DFT results

Q: What does a symmetry test for piezoelectricity give for Mg3FeO4 (C2/m)?
A: The maximum piezoelectric energy-harvesting FOM (e31,f)²/(ε_0ε_r) is 0.0 GPa, the hydrostatic piezoelectric charge coefficient is 0.0 pC/N, the maximum shear-mode piezoelectric charge coefficient is 0.0 pC/N and the max. thickness-shear k² is 0.0 %.